When BaSeP2O8 (C2/m) is calculated with BLYP+D3 (remark: doubtful), the electron effective mass m* is 0.91 m_0.

We ran HSE12s on Ni8In2P (P4/mmm) and found that its electronic density of states near the Fermi level (within about 0.4 eV) is 0.361 states/eV per atom.

We ran DD-r²SCANH on B_C in SrCF (C2/m) (1 in 8) and found that its theoretical largest gap near EF is 4.462 eV, its theoretical gap between the highest occupied and lowest unoccupied levels is 4.462 eV, its cell spin magnetic moment is 1 Bohr magnetons and its maximum local spin moment is 0.208 Bohr magnetons.

We ran HSE12 on a neutral Ge vacancy in La3Pt3Ge (P-1) (28-atom cell) and found that its electronic density of states near the Fermi level (within about 0.4 eV) is 0.542 states/eV per atom.

When a neutral Ti vacancy in TiCoPtAl (R3m) (32-atom cell, from the pure elements) is calculated with SevenNet-l3i5 (machine-learned potential), the E_form is 2.11 eV.

When the Ir3PtAl4 (110) surface (P4/mmm) (6.2 Å film) is calculated with PET-MAD-S 1.6 (machine-learned potential), the surface energy is 2.18 J m-2.

When the MgY2S3 (10-10) surface (P-3m1) (9.8 Å film) is calculated with r2SCAN meta-GGA (remark: doubtful: it includes the strain energy of another functional's geometry), the surface energy is 1.31 J m-2.

We ran DFT (PBEsol) on N substituting for O in Mg2SiO4 (I-42d) (1 in 24) and found that its cell spin magnetic moment is 1 Bohr magnetons and its maximum local spin moment is 0.558 Bohr magnetons.